Calculated properties

formula	space group	system	method	remark	result
SiO2 on Si0.75Ge0.25(110) strained to Si	-	Si atom (bonded to 4 O at 1.59 to 1.63 Å; bonded to the added O; 4.3 Å into the amorphous SiO2 from the interface) at a Si dangling bond (backed by three O) with added OH (charge 0; 4.5 Å into the amorphous SiO2 from the interface) in a stack	PBEsol ΔSCF on HSE06 geometries	atoms' shifts narrowly missed their lab check; one small model of the interface; the frozen core made Si's shifts 12% too large in test molecules; includes this model's interface dipole	Si 2p XPS peak shift towards higher binding energy from the mean peak position inside defect-free Si₀.₇₅Ge₀.₂₅ 3.11 eV; Si 2p binding energy shift due to initial-state effects, relative to the line averaged over the Si₀.₇₅Ge₀.₂₅ interior before the defect is introduced 0.73 eV; final-state shift ΔE_fin(Si 2p) relative to the defect-free Si₀.₇₅Ge₀.₂₅ interior mean 2.38 eV
SiO₂ on (111) silicon	-	Si atom (bonded to 1 H at 1.70 Å and 4 Si at 2.33 to 2.53 Å; bonded to the added H; 7.9 Å into the Si from the interface) at interstitial H (charge -1; 8.5 Å into the Si from the interface) in a stack	HSE06 ΔSCF	atoms' shifts narrowly missed their lab check; one small model of the interface; the frozen core made Si's shifts 12% too large in test molecules	Si 2p core-level shift relative to the mean binding energy inside defect-free Si -0.52 eV
SiO2 on 4H-SiC(11-20)	-	Si atom (bonded to 2 O at 1.62 to 1.68 Å, 1 C at 1.94 Å and 1 Si at 2.43 Å; 1.3 Å from the defect's centre; 0.6 Å into the amorphous SiO2 from the interface) at an O vacancy (charge 0; 0.6 Å into the amorphous SiO2 from the interface) in a stack	PBEsol ΔSCF on HSE06 geometries	atoms' shifts narrowly missed their lab check; one small model of the interface; the frozen core made Si's shifts 12% too large in test molecules	defect-induced shift in the Si 2p binding energy of the same atom -0.60 eV; initial-state contribution to the Si 2p core-level shift relative to the same atom without the defect -0.10 eV; Si 2p ΔBE, final-state part (with defect minus without, same atom) -0.50 eV
h-BN	P63/mmc	Be on B's site next to Si on B's site, at the measured lattice, charge 0, atom: Si with 4 N at 1.62 to 2.01 Å, part of the defect	HSE06 ΔSCF on r²SCAN geometries	such values missed their lab check; the frozen core may make Si's shifts 10 to 20% too large	Si 2p core-level binding energy shift relative to substitutional Si on the B site in charge state +1 -1.24 eV
Al₂O₃ on (001) silicon	-	Si atom (bonded to 1 O at 1.63 Å and 3 Si at 2.35 to 2.43 Å; 3.5 Å from the defect's centre; 0.7 Å into the Si from the interface) at an O vacancy with added 2 H (charge +2; 1.0 Å into the amorphous Al2O3 from the interface) in a stack	r²SCAN ΔSCF on HSE06 geometries	atoms' shifts narrowly missed their lab check; one small model of the interface; includes a wider rearrangement of the stack; the passivant doesn't stay bonded at the defect; the frozen core made Si's shifts 12% too large in test molecules	Si 2p core-level shift relative to the mean binding energy inside defect-free Si 0.89 eV
HfO₂ on (001) silicon	-	Si atom (bonded to 1 O at 1.64 Å and 3 Si at 2.33 to 2.42 Å; bonded to the added O; 0.7 Å into the Si from the interface) at a Si dangling bond (backed by three Si) with added OH (charge 0; 0.5 Å into the amorphous HfO2 from the interface) in a stack	r²SCAN ΔSCF on HSE06 geometries	atoms' shifts narrowly missed their lab check; one small model of the interface; the frozen core made Si's shifts 12% too large in test molecules	defect-induced shift in the Si 2p binding energy of the same atom 0.58 eV
slab of Al₀.₂₅Ga₀.₇₅N with Si₃N₄-covered polar faces	-	Si atom (bonded to 1 H at 1.51 Å and 3 N at 1.68 to 1.78 Å; 2.3 Å from the defect's centre; 2.1 Å into the amorphous Si3N4 from the interface at the metal face (0001) of Al0.25Ga0.75N) at interstitial H (charge +1; 1.8 Å into the amorphous Si3N4 from the interface at the metal face (0001) of Al0.25Ga0.75N) in a stack	HSE06 ΔSCF	atoms' shifts narrowly missed their lab check; one small model of the interface; includes a wider rearrangement of the stack; a bond of the stack has broken; the frozen core made Si's shifts 12% too large in test molecules	Si 2p XPS peak shift toward higher binding energy from the average position inside the amorphous Si₃N₄ before the defect is introduced -0.81 eV
SiO₂/Si₃N₄ stack	-	Si atom (bonded to 3 N at 1.74 to 1.77 Å and 1 Se at 2.19 Å; bonded to the added Se; 6.0 Å into the amorphous Si3N4 from the other interface) at an N dangling bond (backed by two Si) with Se in place of the N (charge 0; 5.6 Å into the amorphous Si3N4 from the interface) in a stack	PBEsol ΔSCF on HSE06 geometries	atoms' shifts narrowly missed their lab check; one small model of the interface; the frozen core made Si's shifts 12% too large in test molecules	Si 2p XPS peak shift toward higher binding energy from the average position inside the amorphous Si₃N₄ before the defect is introduced 0.12 eV; Si 2p initial-state shift with respect to the average binding energy in the interior of the amorphous Si₃N₄ without the defect 0.38 eV; Si 2p final-state shift, referenced to the mean peak position in the interior of the pristine amorphous Si₃N₄ -0.26 eV